Computed values

Within r²SCAN+rVV10, ordered Cd0.2Zn0.8Se (space group I-4m2, no. 119) is found to have a shear modulus of 25 GPa and a Young's modulus of 67.1 GPa. Within r²SCAN+rVV10, NaCeSe2 (space group R-3m) is found to have a shear modulus of 24 GPa and a Young's modulus of 60 GPa. Within DFT-r2SCAN, NaVO2 (space group R-3m) is found to have a shear modulus of 85 GPa and a Young's modulus of 208 GPa. Within DFT-r2SCAN, Ge2Te3 (space group P-31m, no. 162) is found to have a shear modulus of 6 GPa and a Young's modulus of 14 GPa. Within DFT-r2SCAN, Mg7Sn (space group P-6m2, no. 187) is found to have a shear modulus of 17.1 GPa and a Young's modulus of 45.3 GPa. Within DFT-r2SCAN, Rb2AlH4F (space group P4/mmm) is found to have a shear modulus of 15 GPa and a Young's modulus of 37 GPa. Within DFT-r2SCAN, V4SiSb2 (space group I4/mcm, no. 140) is found to have a shear modulus of 78 GPa and a Young's modulus of 181 GPa. Within r²SCAN+rVV10, Mg(BF4)F (space group C2/c, no. 15) is found to have a shear modulus of 27 GPa and a Young's modulus of 66 GPa.